Computed values

crystal; symmetry; system; method; remark; result; measured
HfZr2N3; Immm; +2% biaxial strain in the (100) plane; r²SCAN; -; "DOS near E_F (about ±0.2 eV) 0.320 states/eV per atom; strain energy E_s 15.10 meV atom⁻¹; average in-plane stress (σ_xx + σ_yy)/2 (tensile > 0) 9.688 GPa"; -
ordered In0.625Ga0.375Te; C2; -; PBEsol; doubtful: the gap is so narrow that the bands may be crossed or inverted; computed E_g 0.07 eV; -
GaAl2N3; P3m1; P3m1 order with 17% unlike pairs; rSCAN; doubtful: it includes the strain energy of another functional's geometry; ΔE relative to the P63mc configuration -0.549 meV atom⁻¹; -
ordered Ge0.25Si0.75C; Cm; -; PBEsol; -; DOS near E_F (about ±0.2 eV) 0.164 states/eV per atom; -
HfMoS4; -; freestanding sheet, +1.5% biaxial strain in its plane; PBEsol; -; WF 6.20 eV; -
akimotoite (MgSiO3); R-3; -; LDA; -; "unit cell dimension a 4.713 angstrom; lattice parameter c 13.43 angstrom; crystal density 3.871 g/cm^3; mean nearest-neighbour (NN) spacing 1.804 angstrom"; a = 4.728, c = 13.559 Å (ilmenite type), density 3.8 g/cm³ (akimotoite)
MoGeSi; P4/mmm; -; PBEsol; -; "crystal density 7.738 g/cm^3; mean nearest-neighbour (NN) spacing 2.619 angstrom; unit cell dimension a 3.246 angstrom; lattice parameter c 8.009 angstrom; mean distance between the molybdenum site and the 10 closest atoms 2.653 angstrom"; -
nickel phosphorus triselenide; R3; +1.5% biaxial strain in the (0001) plane, other dimensions held; r2SCAN+rVV10; -; "mean nearest-neighbour (NN) spacing 2.281 angstrom; distance from nickel to the closest atom in its first coordination shell 2.576 angstrom; maximum first-shell bond length around nickel 2.576 angstrom"; -